Computed values

With r2SCAN meta-GGA, we obtain for InAu2PdCo in P3m1, No. 156 (remark: not the ground state) an energy of formation of -0.1 eV/atom.
With DFT (PBEsol), we obtain for PbHfSi2O8 in I-4m2, No. 119 an energy of formation of -2.5 eV/atom.
With HSE06 hybrid DFT, we obtain for Pb2AlLaMg in P3m1, No. 156 an energy of formation of -0.3 eV/atom.
Calculations on Al2ZnCr in I-4m2, No. 119 with optPBE-vdW yield an energy of formation of -0.1 eV/atom.
Calculations on Mo3VZr2N6 in P312, No. 149 with DFT-LDA yield an energy of formation of -1.5 eV/atom.
Calculations on MgCu2SiSSe3 in Cm with SCAN+rVV10 yield an energy of formation of -0.7 eV/atom.
Calculations on InPtZr in P-62m, No. 189 with DFT (PBEsol) yield an energy of formation of -0.8 eV/atom.
With HSE06 hybrid DFT, we obtain for RhAgW2 in Pmm2, No. 25 an energy of formation of 0.4 eV/atom.
With MACE-MPA-0 (machine-learned potential), we obtain for Ni4Mo in R-3m, No. 166 an energy of formation of 0.1 eV/atom.
With DFT (PBEsol), we obtain for ZnTiSc2C in P4/mmm, No. 123 an energy of formation of -0.5 eV/atom.
Calculations on Au6P3Te2Se in Cm, No. 8 with r2SCAN meta-GGA yield an energy of formation of 0.1 eV/atom.
Calculations on GaTi2P in R-3m, No. 166 with DFT-LDA (remark: doubtful: it includes the strain energy of another functional's geometry) yield an energy of formation of -0.8 eV/atom.
With r2SCAN+D3(BJ), we obtain for AuKH2 in R-3m, No. 166 an energy of formation of -0.3 eV/atom.
Calculations on BiSbO4 in Cm, No. 8 with DFT-LDA (remark: doubtful: it includes the strain energy of another functional's geometry) yield an energy of formation of -1.6 eV/atom.
In experiments on TiTe2 (P-3m1), the formation enthalpy is -50.9 kcal/mol, or -0.736 eV/atom. With MACE-MPA-0 (machine-learned potential), we obtain for TiTe2 in P63/mmc, No. 194 (remark: doubtful: it includes the strain energy of another functional's geometry) an energy of formation of -0.7 eV/atom.
Calculations on PdTeSe4 in C2/m, No. 12 with rVV10 yield an energy of formation of -0.1 eV/atom.